Computed values

## oxidation of the Ge-Si bond of Ge(OH)₃-SiH₃, a molecular model of SiGe, by CH₃C(O)OOH with HF in aqueous solution, stepwise oxidation mechanism, with 3 additional explicit waters, etchant as a preformed complex at 1 M
PBE0-D3(BJ)/SMD//B3LYP-D4 results
remark: this method missed its lab check
Gibbs energy of the reactant complex relative to the separated reactants (25 °C): 16.9 kJ/mol
Gibbs energy of the first transition state relative to the separated reactants (Ge-F forms, 25 °C): 53.1 kJ/mol
Gibbs energy of the first intermediate relative to the separated reactants (adduct, 25 °C): 36.4 kJ/mol
Gibbs energy of the second transition state relative to the separated reactants (Si-F forms and Ge-F breaks, 25 °C): 63.0 kJ/mol
Gibbs energy of the second intermediate relative to the separated reactants (with the bond whole, 25 °C): 42.8 kJ/mol
Gibbs energy of the third intermediate relative to the separated reactants (with the bond whole, 25 °C): 40.0 kJ/mol

## monoclinic zirconium(IV) oxide (space group #14), complex of fluorine replacing oxygen and titanium replacing zirconium (F_O–Ti_Zr), charge 0, spin 1/2, on the O site with 3 Zr at a mean 2.09 Å, about C1 symmetry, nucleus: O with 3 Zr at 2.15 to 2.27 Å and 1 Ti at 2.16 Å, 2.16 Å from the atom with the most spin
r2SCAN on HSE06 geometries results
quadrupole coupling eQVzz/h of ¹⁷O: -0.79 MHz
net spin on the atom (in its Voronoi cell): 0.008 electrons

## rutile TiO2 (space group P42/mnm), Tc on Ti's site, charge -2, spin 3/2, about Cs symmetry, nucleus: O with 2 Ti at 1.86 to 1.94 Å and 1 Tc at 2.05 Å, 2.05 Å from the atom with the most spin, mean of 2 alike
HSE results
remark: this charge is never the stable one
principal ¹⁷O hyperfine value (smallest in size): 0.57 MHz
principal ¹⁷O hyperfine value (middle in size): 1.86 MHz
principal ¹⁷O hyperfine value (largest in size): -3.75 MHz
core-polarization part of the isotropic ¹⁷O hyperfine coupling: 1.13 MHz

## β-Si₃N₄(0001) surface with 6.0 NH₂ groups and 6.0 NH groups per nm², etch step (*N)ZrF3 + HCl(g) → *NH + ZrClF3(g) (HCl breaking the last Zr-N back bond; once the site has reacted with 2 HF; Zr in place of the reacting Si atom; the site also has a dative bond to *NH2), cell area 1.50 nm²
r2SCAN+rVV10 results
highest occupied level of the slab (before the step, relative to vacuum): -5.08 eV
lowest unoccupied level of the slab (before the step, relative to vacuum): -1.20 eV
highest occupied level of the slab (after the step, with any gaseous product gone, relative to vacuum): -4.28 eV
lowest unoccupied level of the slab (after the step, with any gaseous product gone, relative to vacuum): -0.55 eV

## low quartz (silicon(IV) oxide), complex of fluorine replacing oxygen and hafnium replacing silicon (F_O–Hf_Si), total magnetic moment 1 μB for q = 0 and 0 μB for q = -1, metastable configuration at q = 0
DD-r2SCAN results
remark: one charge is never the lowest (negative U); it has rearranged away from the named sites; one vibration describes it poorly; such barriers missed their lab check, and real ones can be far lower
classical capture barrier from the configuration-coordinate curves (electron capture at charge 0): 0.47 eV
Marcus capture barrier (electron capture at charge 0): 0.23 eV

## gaseous Ti(NH2)2(NMe2), name: diamido(dimethylamido)titanium
binary-encounter-Bethe (BEB) theory on G0W0 levels//ωB97X-D3(BJ) results
remark: not checked against measurements
total electron-impact ionization cross section at 8 eV: 0.138 Å²
total electron-impact ionization cross section at 10 eV: 0.747 Å²
total electron-impact ionization cross section at 12 eV: 1.83 Å²
total electron-impact ionization cross section at 15 eV: 3.88 Å²
total electron-impact ionization cross section at 20 eV: 7.95 Å²
total electron-impact ionization cross section at 30 eV: 13.6 Å²

## a-InGaZnO (In:Ga:Zn = 1:2:1), O atom (bonded to 2 In, 1 Ga and 1 Zn; to 1 In, 1 Ga and 1 Zn without the defect; 3.95 Å from the defect) at an O vacancy (charge +2; the missing O was bonded to 1 In, 1 Ga and 1 Zn; nearest metals Ga at 1.9 Å, Zn at 2.1 Å, In at 3.0 Å, In at 3.1 Å and In at 3.4 Å)
HSE06 on r2SCAN geometries results
remark: such values missed their lab check; a learned potential made the glass; the structure isn't a minimum in HSE06; includes a lasting rearrangement of the glass
quadrupole coupling C_Q of ¹⁷O: 3.63 MHz

## moly disilicide (space group #139), free-standing (101) nanofilm (thickness 1.19 nm), 12-atomic-layer slab, both surfaces Si-terminated, unrelaxed spacing of 0.99 Å to the subsurface Mo layer, ordered N adlayer (7.4 atoms/nm²) on the top surface, T = 300 K, transport along [010]
r²SCAN results
remark: not checked against measurements; partly reconstructed from the ideal cut
ballistic conductance per width: 5.09 G₀/nm
ballistic conductance per cross-sectional area: 0.333 ×10¹⁵ S/m²
ratio to the bulk's ballistic conductance per area: 3.07
ratio to the bulk's conductivity (at the same constant relaxation time): 1.52
ratio to the clean film's ballistic conductance (along the same crystal direction): 0.682

## Hg-doped InAs (F-43m, 2.8×10²⁰ cm⁻³, 1.56% of In sites substituted), neutral dopant repeated periodically, cell clamped at the dopant-free r2SCAN+rVV10 lattice, SO coupling ignored
r²SCAN results
remark: not checked against measurements
number of free holes per dopant: 1

## hexagonal ZnO (P63mc) with As substituting for 6.25% of the Zn atoms (2.6×10²¹ cm⁻³), neutral dopant superlattice, lattice fixed at the undoped r2SCAN value, Cs site, without SOC
TASK on r2SCAN geometries results
remark: not checked against measurements
Fermi level above the conduction band edge (undoped host with as many electrons in jellium): 1.741 eV

## cluster-model (Si10, H-capped, (111)-like) corner SiH-Si bond under oxidation by H₂O₂ with HF in aqueous solution, extra explicit H2O: 3, etchant: 1 M and preassociated, oxidation: single-step
ωB97M-V/SMD//B3LYP-D4 results
remark: this method missed its lab check
electronic energy of the reactant complex relative to the separated reactants: -24.9 kJ/mol
electronic energy of the transition state relative to the separated reactants (2 Si-O bonds form, Si-Si breaks, O-O breaks and 4 H transfers): 86.3 kJ/mol
electronic energy of the product complex relative to the separated reactants: -494.9 kJ/mol

## TiN(100), clean surface, band of the antisymmetric C-H stretch of CH3 bonded to Si (4 modes per cell) at the reacting site after the step SiMe3Cl → SiMe3* + Cl*, 1.2 nm² surface cell
GGA-PBEsol results
remark: the product may have lower forms
mean length of the stretching bonds: 1.105 Å

## 2H-aluminium nitride, iridium replacing aluminum (Ir_Al), overall spin moment 1 μB when the defect charge is +1, 2 μB when it is 0
HISS results
remark: such values missed their lab check
emission width at 0 K (electron capture at charge +1): 0.55 eV
emission width at 0 K (hole capture at charge 0): 0.52 eV

## O vacancy in amorphous In–Ga–Zn–O with a cation ratio In:Ga:Zn of 10:1:1, 177-atom model no. 5
HISS + transition-state theory with r2SCAN prefactors results
remark: a learned potential made the glass; not checked against measurements
log10 of the diffusivity's Arrhenius prefactor in cm²/s (charge +2, 100 to 400 °C): -1.8

## gas-phase conversion of TiCl₃I to TiCl₂I₂ via protonolysis by HI with release of HCl
PW6B95-D3(BJ)//ωB97X-D3(BJ) results
remark: the same calculation in ωB97M-V missed its lab check on transition metals' reaction enthalpies
reaction enthalpy at 298 K: 7.3 kJ/mol

## reactant complex of the gas-phase ligand exchange Ni(CH2CHCH2)Cp + Ga(CH3)3 → Ni(CH3)Cp + Ga(CH2CHCH2)(CH3)2, spin-zero state
ωB97X-D3(BJ) results
Ni-C distance (bond that the reaction breaks): 1.96 Å
Ni-C Mayer bond order (bond that the reaction breaks): 2.00
Ga-C distance (bond that the reaction breaks): 1.98 Å
Ga-C Mayer bond order (bond that the reaction breaks): 1.04
Ni-C distance (bond that the reaction forms): 3.73 Å
Ni-C Mayer bond order (bond that the reaction forms): 0.00

## an O vacancy with added 2 F near the interface of amorphous La2O3 on amorphous HfO2, 0.5 Å into the amorphous HfO2 from interface 1
r²SCAN results
remark: one site in one model; one charge is only metastable; the glass itself may hold the carrier; includes a wider rearrangement of the stack; its depth differs with its charge; the same calculation in HSE06 missed its lab check
transition level above valence band of amorphous La2O3 (+1/0): -0.26 eV

## H/Ge(100)-(2×1) (1 ML, one H per dimer atom), N atom (in C6H18N3Zr; bonded to 2 C and Zr; one of 3 alike) of the adsorbed product of the step Ge-H* + Zr(NMe2)4 → Ge-Zr(NMe2)3* + HNMe2, areal coverage of 0.78 per square nanometer
r2SCAN ΔSCF on r2SCAN+rVV10 geometries results
remark: not checked against measurements; the product may have lower forms
core-level N 1s binding-energy shift (relative to N bonded to 2 C and Zr in gaseous Zr(NMe2)4): 0.06 eV
initial-state part of the N 1s shift (relative to N bonded to 2 C and Zr in gaseous Zr(NMe2)4): 1.43 eV
final-state (screening) part of the N 1s shift (relative to N bonded to 2 C and Zr in gaseous Zr(NMe2)4): -1.37 eV

## H grain boundary diffusion along the Σ9 (114)[1-10] symmetric tilt boundary in fcc Ir
r²SCAN results
remark: this method missed its lab check
migration barrier of the interstitial H (along [1-10]): 0.12 eV
migration barrier of the interstitial H (along [22-1]): 1.03 eV

## reaction WOCl4* + Si* → WOCl3* + SiCl* on Si-terminated tetragonal WSi2(112) precovered with 12.1 O per nm², supercell area of 1.24 nm²
rev-vdW-DF2 results
remark: this method puts whole depositions too far uphill; the surface itself rearranges; it may split as it lands; the layer rearranges into a higher form than its reference, and a lower one may exist; an adsorbed state may be short-lived; may include a further rebuilding of the surface
reaction energy (each species adsorbed separately): 0.93 eV

## rutile tin(IV) oxide (space group #136), sulfur replacing oxygen (S_O), charge +1, spin 1/2, about C2v symmetry, nucleus: Sn with 5 O at 1.91 to 2.08 Å and 1 S at 2.36 Å, 2.36 Å from the atom with the most spin
PBEsol on HSE06 geometries results
remark: this charge is never the stable one
net spin on the atom (in its Voronoi cell): -0.004 electrons

## H at an interstitial site in amorphous In-Ga-Zn oxide (In:Ga:Zn = 2:2:1 at. ratio), 168-atom model no. 6
r2SCAN + transition-state theory results
remark: a learned potential made the glass; the activation energy is too high, to judge by measurements; corrected for the glass's own relaxation
activation energy of the defect's diffusivity (charge +1, 100 to 400 °C): 1.06 eV
log10 of the diffusivity's Arrhenius prefactor in cm²/s (charge +1, 100 to 400 °C): -2.2

## the aqueous cleavage of the Si-N bond of SiF3-NHBH2 (a cluster model of SiBN) by acid hydrolysis with H3O⁺, 3 further explicit waters, etchant at 1 mol/L, associative path
LC-ωPBE-D3(BJ)/SMD//B3LYP-D4 results
remark: this method missed its lab check; probably too high, as the hydronium must stay beside the bond
Gibbs energy of the third intermediate relative to the separated reactants (adduct, 25 °C): 40.6 kJ/mol
Gibbs energy of the fourth transition state relative to the separated reactants (Si-N breaks and H transfer, 25 °C): 81.1 kJ/mol
Gibbs energy of the product complex relative to the separated reactants (25 °C): 5.9 kJ/mol

## Ru(0001), with a quarter layer of O in hcp hollows (2×2), band of the antisymmetric C-H stretch of CH3 bonded to In (4 modes per cell) at the reacting site after the step InMe3 → InMe2* + Me*, 1.0 nm² cell
r2SCAN+rVV10 results
remark: the product may have lower forms
mean length of the stretching bonds: 1.092 Å
Cartesian force constant between the bond's two atoms (along the bond): 30.9 eV/Å²